Within ωB97M-V//r2SCAN+rVV10, the reaction O-H* + SiH3(nBu) → O-SiH2(nBu)* + H2 (SiH3(nBu) = butylsilane) on a-HfO₂ slab with 6.7 surface OH per nm² (1.19 nm² cell) (remark: r2SCAN+rVV10 missed its lab check on barriers; a lower path may exist; one patch of a glass that a learned potential made) is found to have an energy barrier with respect to the adsorbed state of 1.51 eV and a ΔE_TS (vs. separated reactants) of 0.57 eV.